Computed values

Within SevenNet-0 (machine-learned potential), Fe3Pd4Ni2 (C2/m) is found to have a V/N of 13.3 Å³/atom.
Within PBEsol+U, O4SiTi (P6_3mc, #186) is found to have a V/N of 20.8 Å³/atom.
Within HISS, the (100) surface of Ga2Al3O8 (C2/m) (4.5 Å film) is found to have a work function Φ of 7.48 eV.
The (100) facet of Au4InPd (C2/m, #12) (4.3 Å film) was studied in HSE06, where its computed electronic band gap equals 0.00 eV.
Neutral interstitial O in calcite-type BFeO3 (40-atom cell) was studied in r²SCAN50, where its computed largest eigenvalue gap in the neighborhood of the Fermi level equals 8.042 eV, its computed HOMO-LUMO energy gap ΔEHL equals 8.042 eV, its total spin magnetic moment of the cell equals 0.000 μ_B and its maximum local spin moment equals 4.452 μ_B.
Within HSEsol, the (11-20) facet of AlBa2Pt (R3m, #160) (4.4 Å film) is found to have a work function Φ of 2.46 eV.
A sheet of GeSeTe (P3m1) (1 layer) was studied in rMS-RPBEl, where its average DOS within approximately ±0.2 eV of the Fermi level equals 0.476 states/eV per atom.
As2La6S (C2/m, #12) was studied in r2SCAN, where its average DOS within approximately ±0.4 eV of the Fermi level equals 0.961 states/eV per atom, its Voigt–Reuss–Hill shear modulus equals 22.01 GPa, its VRH-averaged elastic modulus E equals 57.08 GPa, its isotropic Poisson ratio (VRH) equals 0.296, its aggregate compressional wave velocity VP equals 3.532 km/s and its vt (polycrystal) equals 1.900 km/s.
A neutral vacant H site (1-fold site) in BaFeH8Mg2 (P-3m1, #164) (36-atom cell) was studied in r²SCAN+rVV10, where its computed largest eigenvalue gap in the neighborhood of the Fermi level equals 1.353 eV and its computed HOMO-LUMO energy gap ΔEHL equals 1.353 eV.
Within r²SCAN+D3(BJ), an ultrathin sheet of MoReSe4 (Pmmn, #59) (1 layer) is found to have a work function Φ of 4.45 eV.
Within r2SCAN, Br3Cd3Sb (Pm-3m, #221) is found to have an average DOS within approximately ±0.4 eV of the Fermi level of 0.154 states/eV per atom.
Within HSE06, GeO6Ti2 (C222, #21) (remark: doubtful: it includes the strain energy of another functional's geometry) is found to have an E_mix (ref. TiO2 and GeO2, both P6222) of -19.26 meV atom⁻¹.
The (001) surface of V2MoO6 (P42/mnm) (8.2 Å film) was studied in WC, where its work function Φ equals 4.18 eV.
Within r2SCAN, NaSr2Pb2B3N6 (Fmmm) is found to have an average nearest-neighbor distance around Pb (CN = 6) of 2.759 Å.
Within r2SCAN, Mn4CuS8 (F-43m) (remark: not the ground state) is found to have a ΔHf of -0.81 eV per atom.
Within r2SCAN, S on the Se site in NSeTi3 (Cmcm, #63) (1 in 6) is found to have a substitutional energy of -0.79 eV.